Task: estimate the LDA result for Zr-alloyed SrTiO₃ perovskite with 3 Zr on the Ti sublattice per 8 formula units (disorder modeled by one quasirandom supercell at zero stress) (remark: not checked against measurements).
Answer: energy relative to 0.625 perovskite SrTiO3 + 0.375 perovskite SrZrO3 82.3 meV per formula unit